Simulation summary

At the MACE-MPA-0 (machine-learned potential) level, InAl2F9 [P4/mmm] (at 3 GPa) shows a V/N of 14.1 Å³/atom. At the DFT-PBEsol level, MoGe [P213] shows a V/N of 15.1 Å³/atom. According to rev-vdW-DF2, SnGeSeTe [Pmc2$_{1}$, orthorhombic] (under biaxial strain of +1% in the (100) plane) has a V/N of 28.2 Å³/atom. According to DFT-PBEsol, YPtBi (yttrium platinum bismuth) [F-43m, cubic] has a V/N of 24.5 Å³/atom.